We ran DD-r2SCAN on As_O in monoclinic HfO₂ (O site, CN = 3 (Hf), d_avg = 2.08 Å, M = 1 μB (q = +2), 0 μB (q = +1), metastable at q = +1) (remark: it has rearranged away from the named sites; one charge is never the lowest (negative U); such barriers missed their lab check, and real ones can be far lower) and found that its classical barrier to electron trapping by the defect in charge state +2, from configuration-coordinate curves is 1.64 eV and its activation barrier for capture of an electron at charge +2, Marcus model is 1.56 eV.
We ran HSE06 on Oᵢ–Hᵢ in β-N₄Si₃ [P6₃/m, hexagonal] (net magnetization 1 μB (q = -2), 0 μB (q = -3), metastable geometry for q = -2) (remark: one charge is never the lowest (negative U); the pair isn't bound at some charges; such barriers missed their lab check, and real ones can be far lower) and found that its classical barrier to electron trapping by the defect in charge state -2, from configuration-coordinate curves is 0.31 eV, its activation barrier for capture of an electron at charge -2, Marcus model is 0.42 eV and its Marcus barrier for valence-band hole capture by the -3 charge state is 0.23 eV.